{"compound": "Ru2ZrSn", "space_group": "Fm-3m", "method": "DFT (r2SCAN)", "1D u_rms(Ru) at 298 K [angstrom]": 0.056, "1D u_rms(Zr) at 298 K [angstrom]": 0.056, "1D u_rms(Sn) at 298 K [angstrom]": 0.058}
{"compound": "orthorhombic copper sulfate", "space_group": "Pnma", "method": "DFT (r2SCAN)", "1D u_rms(Cu) at 298 K [angstrom]": 0.095, "1D u_rms(S) at 298 K [angstrom]": 0.076, "1D u_rms(O) at 298 K [angstrom]": 0.102}
{"compound": "full-Heusler Ni2HfSn", "method": "DFT (r2SCAN)", "1D u_rms(Ni) at 298 K [angstrom]": 0.113, "1D u_rms(Hf) at 298 K [angstrom]": 0.069, "1D u_rms(Sn) at 298 K [angstrom]": 0.075}
{"compound": "trigonal KCaUCl6", "space_group": "P-31c", "method": "r2SCAN+U", "1D u_rms(K) at 298 K [angstrom]": 0.188, "1D u_rms(Ca) at 298 K [angstrom]": 0.173, "1D u_rms(U) at 298 K [angstrom]": 0.169, "1D u_rms(Cl) at 298 K [angstrom]": 0.215}